First-principles data

Compound, Symmetry, System, Functional, Remark, Formation enthalpy [eV]
Hf3Ta2Ga3, P-31m, "neutral Ta-on-Ga antisite, 48-atom cell, from the pure elements", DFT (r2SCAN), -, 2.2
Mg3Cd3S2Se4, P3m1, "neutral Se interstitial, 36-atom cell, from the pure elements", rMS-RPBEl, doubtful: it includes the strain energy of another functional's geometry, 1.8
Sr2PdNi3Sn4, "P-4m2, #115", "neutral Ni_Sn (site 3 of 3), supercell size: 30 atoms, reference: pure elements", DFT (LDA), doubtful: it includes the strain energy of another functional's geometry, 2.3
KLaTi2O6, "P4/mmm, #123", "neutral Li_i, supercell size: 40 atoms, reference: pure elements", DFT (r2SCAN), -, 0.7
LuSi2TaO8, "I-4m2, #119", "neutral Va_Si (site 2 of 2), supercell size: 36 atoms, reference: pure elements", DFT (r2SCAN), -, 12.2
Sn2Se3Te, "Pm, #6", "neutral Se_Te, supercell size: 24 atoms, reference: pure elements", HSE06+D3(BJ), doubtful: it includes the strain energy of another functional's geometry, -0.5
PtPbAsO6, "P312, #149", "neutral Va_O, supercell size: 27 atoms, reference: pure elements", DFT (r2SCAN), -, 1.7
Rh, -, "neutral Rh_i, supercell size: 27 atoms, reference: pure elements", DFT (r2SCAN), -, 7.9
YAlSi, "I4_1md, #109", "neutral Va_Y, supercell size: 30 atoms, reference: pure elements", DFT-PBEsol, -, 3.5
Hg2Zn2OF6, "Fd-3m, #227", "neutral Hg_Zn, supercell size: 44 atoms, reference: pure elements", DFT (r2SCAN), doubtful, 3.9
Sr2Cu2ZrSe5, "C2/m, #12", "neutral Va_Cu, supercell size: 30 atoms, reference: pure elements", PET-OMat-S (machine-learned potential), -, 0.4
Mg2NiGa8, "P4/mmm, #123", "neutral Va_Mg, supercell size: 33 atoms, reference: pure elements", hybrid DFT (HSE06), doubtful: it includes the strain energy of another functional's geometry, 0.2
WCoGe2Si2, "P4/mmm, #123", "neutral W_Ge, supercell size: 24 atoms, reference: pure elements", hybrid DFT (HSE06), doubtful: it includes the strain energy of another functional's geometry, 1.7
MgV2Ga4, I4/mmm, "neutral Mg vacancy, 28-atom cell, from the pure elements", PET-OMAD-S (machine-learned potential), -, 0.6
K2RuBr6, "C2/m, #12", "neutral H_i, supercell size: 36 atoms, reference: pure elements", r2SCAN+rVV10, doubtful: it includes the strain energy of another functional's geometry, 0.2
B2 RhGa, "Pm-3m, #221", "neutral Va_Rh, rhodium-rich, 32 atoms/cell", DFT-PBEsol, -, 1.2